r2SCAN predicts that the neutral Se vacancy (site 1 of 4) in a sheet of ordered Sn0.75Ge0.25SSe (36-atom cell, from the pure elements) has a defect formation energy of 1.2 eV.
PET-MAD-S 1.6 (machine-learned potential) predicts that the neutral Mg vacancy (site 1 of 3) in CsMg3CdAs3 (Pmm2) (32-atom cell, from the pure elements) has a defect formation energy of 3.0 eV.
r2SCAN+D3(BJ) gives neutral interstitial Cu in ordered TiPtGe0.25Si0.75 (I-42m) (24-atom cell, from the pure elements) a defect formation energy of 1.6 eV.
r2SCAN predicts that a neutral Mo vacancy (site 1 of 2) in TaMo2ReSe8 (Pmm2) (24-atom cell, from the pure elements) (remark: doubtful: it includes the strain energy of another functional's geometry) has a defect formation energy of 4.1 eV.
vdW-DF predicts that a neutral native Al interstitial in LuAuAl (P31m) (27-atom cell, from the pure elements) (remark: doubtful: it includes the strain energy of another functional's geometry) has a defect formation energy of 3.6 eV.
MACE-MPA-0 (machine-learned potential) predicts that a neutral Si antisite on the Ge site in ordered ZnGe0.5Si0.5N2 (I-42m) (40-atom cell, from the pure elements) has a defect formation energy of -2.1 eV.
PET-MAD-S 1.6 (machine-learned potential) gives a neutral native Sr interstitial in Ba4Sr5Ir (I4/mmm) (30-atom cell, from the pure elements) a defect formation energy of 1.6 eV.
PBEsol predicts that a neutral Cu antisite on the Ga site (4-fold site) in La2Cu4Ga3Sn (P-4m2) (30-atom cell, from the pure elements) (remark: doubtful) has a defect formation energy of 0.8 eV.
PET-OMat-S (machine-learned potential) predicts that the neutral In vacancy in InAl5As6 (C2) (48-atom cell, from the pure elements) has a defect formation energy of 3.4 eV.
r2SCAN predicts that a neutral Ca antisite on the Pd site in CaPdCuGa (R3m) (32-atom cell, from the pure elements) has a defect formation energy of 1.5 eV.
HSE06 gives a neutral Si antisite on the Ge site (4-fold site) in ordered SnGe1.5Si0.5N4 (Imm2) (28-atom cell, from the pure elements) (remark: doubtful: it includes the strain energy of another functional's geometry) a defect formation energy of -1.7 eV.
BEEF-vdW gives a neutral Si-on-Au antisite (8-fold site) in BaAu3Si (C2/m) (30-atom cell, from the pure elements) (remark: doubtful: it includes the strain energy of another functional's geometry) a defect formation energy of 1.2 eV.